Formula  Space group  Theory  Remark  Energy of mixing ΔE_mix (reference states: Sc2Te3 and Al2Te3, both in space group R-3) [meV per atom]
ScAlTe3  R-3, #148  optB88-vdW  doubtful: it includes the strain energy of another functional's geometry  34.20
Sc3AlTe6  R-3, #148  optB88-vdW  doubtful: it includes the strain energy of another functional's geometry  18.44